Computed values

Crystal, Functional, Remark, Result
amorphous P0.9Al0.1O2.4 on 4H-SiC, r2SCAN with hybrid band edges, a learned potential made the glass, valence-band offset ΔE_v (barrier for holes) 1.26 eV
Ti3Mn on amorphous ZrO2, r2SCAN meta-GGA, a learned potential made the glass, work function of the metal surface exposed by separating the interface 3.62 eV; unrelaxed work of separation 4.35 J/m²
ZnF2(100)/HfSe2(0001) junction, r2SCAN+rVV10, -, work of separation 0.244 J/m²; minimum atom–atom distance between film and substrate 3.06 Å; dipole potential step across the interface 0.282 eV
Fm-3m Au(111) on I-42d AgGaTe2(101), r2SCAN+rVV10, this method failed a lab check: work of separation, work of separation 0.988 J/m²